Q: What does r2SCAN+rVV10 give for originally adsorbate-free diamond(100) with rows of non-buckled dimers in 2×1 order, with 4.0 O nm⁻² added by adsorption (1.01 nm² cell) (remark: a rebuilt layer, which a real surface needn't reach; its electronic state is in doubt; r2SCAN+rVV10's magnetism here may be an artefact; this method missed its lab check on level shifts)?
A: The shift of the vacuum level from the unmodified surface, relative to the potential deep in the slab is 1.03 eV.